Calculated properties

Within r2SCAN, HgO₆SrTi₂ (R3) is found to have an atomic volume of 12 A^3/atom.
Within r2SCAN, As₂Na₂PdRu (P4/nmm) is found to have an atomic volume of 20 A^3/atom.